compound; space group; case; method; remark; result
LuF3; Pm-3m; neutral vacancy on the Lu sublattice (V_{Lu}), 32-atom simulation cell, Lu-rich chemical potentials; MACE-MPA-0 (machine-learned potential); -; energy of formation 18.48 eV
Mg2BN2Br; -; slab cut parallel to the (010) plane, roughly 10 Å in thickness, outermost B sites occupied by Ga; DFT (PBEsol); -; "mean nearest-neighbour (NN) spacing 1.837 Å; z_max − z_min of the atomic positions 8.611 Å; nearest-neighbor distance between a substituted site and the rest of the film 1.733 Å"
(11-20) Ta2CN surface; P3m1; film 9.7 angstroms in thickness; DFT-LDA; -; N(E) within ~0.2 eV of E_F 0.446 states/eV per atom
ZrCoPt2; I4/mmm; -; SevenNet-l3i5 (machine-learned potential); -; formation energy per atom -0.76 eV per atom
Ta3V8Au; P3m1; neutral vacancy on the Ta sublattice (v_{Ta}) (next to 4 Ta and 12 V), 36-site supercell; hybrid DFT (HSE06); -; N(E) within ~0.4 eV of E_F 0.740 states/eV per atom
YRh2PtB; P2/m; -; HSEsol; -; N(E) within ~0.4 eV of E_F 0.053 states/eV per atom
Sc2AgZn; P4/mmm; Ti substituting for Sc, 1 in 16; hybrid DFT (HSE06); -; "N(E) within ~0.4 eV of E_F 0.531 states/eV per atom; spin polarization near E_F 1.46 %; total spin moment per cell 2.455 Bohr magnetons; highest spin moment of any atom 1.573 Bohr magnetons"
MnPdTe2; R3m; 2D form, 3L; rVV10; -; "N(E) within ~0.2 eV of E_F 0.481 states/eV per atom; spin polarization near E_F 32.87 %; highest spin moment of any atom 3.727 Bohr magnetons"
GeSiO4; P-421m; neutral O interstitial, 24-atom cell; DFT-LDA; -; "theoretical largest energy gap near the Fermi level 3.140 eV; theoretical HOMO-LUMO gap 3.140 eV"
ordered Zr0.8Ti0.2In; P4/mmm; neutral vacancy on the Ti sublattice (V_{Ti}), 40-site supercell; DFT (r2SCAN); -; N(E) within ~0.4 eV of E_F 0.591 states/eV per atom
BeAg2SnS4; I-42m; Bi substituting for Sn, 1 in 4; optB88-vdW; doubtful: it includes the strain energy of another functional's geometry; ΔE_sub 1.06 eV
CaScPt2Al; I-4m2; -; DFT (r2SCAN); -; N(E) within ~0.4 eV of E_F 0.528 states/eV per atom
(101) Fe5Ir surface; P4/mmm; film 10.7 angstroms in thickness; optB88-vdW; -; magnetic moment 2.35 Bohr magnetons per atom
In2GaAlPAs3; Fmm2; -; PET-OMat-S (machine-learned potential); -; average volume per atom 25.7 Å³ per atom
Au4In10Bi; P-1; -; DFT (PBEsol); -; N(E) within ~0.4 eV of E_F 0.370 states/eV per atom
CdSbAsO5; P-1; -; LAK; -; directionally averaged hole effective mass (harmonic mean) 1.471 m_0